DFT results

According to transition-state theory on optB88-vdW//r2SCAN+rVV10, the reaction [C3H4F3S]* + MoCl5 → Cl* + [C3H4F3S]MoCl4 at a full inhibitor layer of CF3C2H4SH (bound by CF3C2H4SH + OH* → C3H4SF3* + H2O; 2.7 per nm²) on amorphous Al2O3 with 7.2 OH per 100 Å² of surface (1.11 nm² slab cell, gas phase at 10 Pa) (remark: not checked against measurements; no saddle was found; one patch of a glass that a learned potential made; the products lie above the transition state; the slab has a lower form; with estimated vibrations) has a log10 of the net rate per site in s⁻¹, ignoring competing reactions (250 °C) of 4.1, a log10 of the net rate per site in s⁻¹, ignoring competing reactions (400 °C) of 4.1 and a log10 of the net rate per site in s⁻¹, ignoring competing reactions (550 °C) of 4.0. According to transition-state theory on optB88-vdW//r2SCAN+rVV10, the reaction RuO4 → RuO4* (between the inhibitors) at a full inhibitor layer of acetylacetone (enol) (bound by Hacac → C5H7O2* + ½ H2; 3.4 per nm²) on bare TiN(100) (1.78 nm² cell, gas at 10 Pa) (remark: not checked against measurements; each molecule is taken to wait as the bound ion; from a constrained structure, not a true saddle; its electronic state is in doubt; other bonds change too; the adsorbed precursor is ionized, so this holds only at about one per cell; the top may be a constrained point on the way into the layer; with estimated vibrations) has a log10 of the net rate per site in s⁻¹, ignoring competing reactions (150 °C) of -0.6, a log10 of the net rate per site in s⁻¹, ignoring competing reactions (250 °C) of 1.8 and a log10 of the net rate per site in s⁻¹, ignoring competing reactions (350 °C) of 3.3. According to transition-state theory on ωB97M-V//r2SCAN+rVV10, the reaction O-H* + Mo(NMe2)4 → O-Mo(NMe2)3* + HNMe2 (Mo(NMe2)4 = tetrakis(dimethylamido)molybdenum) on amorphous SiO2 with 4.1 OH per 100 Å² of surface (1.45 nm² slab cell, gas phase at 10 Pa) (remark: r2SCAN+rVV10 missed its lab check on sticking probabilities; a structure isn't fully relaxed; an upper limit; no saddle was found; one patch of a glass that a learned potential made; the slab has a lower form) has a log10 of the net rate per site in s⁻¹, ignoring competing reactions (150 °C) of 4.2, a log10 of the net rate per site in s⁻¹, ignoring competing reactions (250 °C) of 4.1, a log10 of the net rate per site in s⁻¹, ignoring competing reactions (350 °C) of 4.1 and a log10 of the net rate per site in s⁻¹, ignoring competing reactions (450 °C) of 4.1. According to transition-state theory on r2SCAN+rVV10, the reaction RuCp2 → C10H9Ru* + H* (by C-H scission; RuCp2 = bis(cyclopentadienyl)ruthenium) at a full inhibitor layer of 3-hexyne (bound by hexyne → C6H9* + ½ H2; 2.7 per nm²) on Cu (111), bare (1.48 nm² slab cell, gas phase at 10 Pa) (remark: not checked against measurements; an unconfirmed saddle; assumes that the H is carried off; the inhibitors move aside, over an unknown barrier; with estimated vibrations) has a log10 of the net rate per site in s⁻¹, ignoring competing reactions (150 °C) of -14.4, a log10 of the net rate per site in s⁻¹, ignoring competing reactions (250 °C) of -11.6 and a log10 of the net rate per site in s⁻¹, ignoring competing reactions (350 °C) of -9.7. At the transition-state theory on optB88-vdW//r2SCAN+rVV10 level, the reaction MoOF3* + H2 → MoHF3(OH)* on amorphous TiO2 with 4.1 OH per nm², carrying the product of O-H* + MoOF4 → O-MoOF3* + HF (1.46 nm² cell, gas at 10 Pa) (remark: not checked against measurements; one patch of a glass that a learned potential made; the product can fall back, so it assumes a further step that takes 1 s; the reference surface relaxed to a lower form; with estimated vibrations) shows a log10 of the net rate per site in s⁻¹, ignoring competing reactions (150 °C) of -23.4, a log10 of the net rate per site in s⁻¹, ignoring competing reactions (250 °C) of -21.2, a log10 of the net rate per site in s⁻¹, ignoring competing reactions (350 °C) of -19.7 and a log10 of the net rate per site in s⁻¹, ignoring competing reactions (450 °C) of -18.6. At the transition-state theory on r2SCAN+rVV10 level, the reaction Hf(NMe2)4 → Hf(NMe2)3* + NMe2* (Hf(NMe2)4 = tetrakis(dimethylamido)hafnium) at a full inhibitor layer of acetic acid (bound by AcOH → C2H3O2* + ½ H2; 7.4 per nm²) on bare W(110) (1.48 nm² cell, gas at 10 Pa) (remark: not checked against measurements; from a constrained structure, not a true saddle; the final products' energy is unknown; the inhibitors move aside, over an unknown barrier; with estimated vibrations) shows a log10 of the net rate per site in s⁻¹, ignoring competing reactions (150 °C) of -74.4, a log10 of the net rate per site in s⁻¹, ignoring competing reactions (250 °C) of -61.5 and a log10 of the net rate per site in s⁻¹, ignoring competing reactions (350 °C) of -52.8. At the transition-state theory on rev-vdW-DF2//r2SCAN+rVV10 level, the reaction Ru(tmm)(CO)3 → Ru(tmm)(CO)2* + CO* (Ru(tmm)(CO)3 = tricarbonyl(trimethylenemethane)ruthenium) on bare Co(0001) (0.84 nm² cell, gas at 10 Pa) (remark: this method missed its lab check on sticking probabilities; the adsorbed molecule has a nearly broken bond; the product can fall back, so it assumes a further step that takes 1 s) shows a log10 of the net rate per site in s⁻¹, ignoring competing reactions (150 °C) of 3.4, a log10 of the net rate per site in s⁻¹, ignoring competing reactions (250 °C) of 2.7, a log10 of the net rate per site in s⁻¹, ignoring competing reactions (350 °C) of 2.1 and a log10 of the net rate per site in s⁻¹, ignoring competing reactions (450 °C) of 1.7. According to transition-state theory on optB88-vdW//r2SCAN+rVV10, the reaction Si-H* + HfCp2Me2 → Si-Me* + HfH(C5H5)2Me (HfCp2Me2 = bis(cyclopentadienyl)dimethylhafnium) on Si(100)-(2×1), with one H on each dimer atom (1.18 nm² cell, gas at 10 Pa) (remark: r2SCAN+rVV10 missed its lab check on sticking probabilities; with estimated vibrations) has a log10 of the net rate per site in s⁻¹, ignoring competing reactions (150 °C) of -9.1, a log10 of the net rate per site in s⁻¹, ignoring competing reactions (250 °C) of -7.9, a log10 of the net rate per site in s⁻¹, ignoring competing reactions (350 °C) of -7.0 and a log10 of the net rate per site in s⁻¹, ignoring competing reactions (450 °C) of -6.4.